r2SCAN gives BaCa8As2P4 in P1 (remark: doubtful) a m_e* of 0.77 m₀.
r2SCAN gives BiNbO4 in C2/c (+2% biaxial strain in the (001) plane) an energy relative to the unstrained structure of 3.955 meV per atom and a mean in-plane stress (negative in compression) of 2.141 GPa.
HSE06 gives IrRhAgGa in F-43m a lowest optical phonon frequency at Γ (imaginary shown as negative) of 136.8 cm^-1.
MACE-MPA-0 (machine-learned potential) gives Rb2MgSiO4 in I-42m a volume of 16.6 A^3/atom.
AFQMC predicts that Na2O in P42/mnm has a cohesive energy per atom of 2.990 eV/atom. When Na2O (Fm-3m) is measured, the cohesive energy is 210.8 kcal/mol (atomization energy per formula unit).
HSE06 predicts that CsNaMgSe2 in I-4m2 has a heat of formation of -1.30 eV/atom.
r2SCAN gives BaSrCaB2O6 in Cm a cell length a of 9.510 Å, a lattice parameter b of 5.364 Å, a lattice constant c of 6.561 Å, a mass per unit volume of 4.365 g/cc, an average nearest-neighbor distance ⟨d_NN⟩ of 1.704 Å and a conventional unit-cell parameter β of 119.6 °.
PBEsol predicts that Y2InGaSe in Cm (remark: doubtful: two programs disagree under PBEsol) has a mixing energy relative to Y2Ga2Se and Y2In2Se in the R-3m structure of 13.43 meV per atom.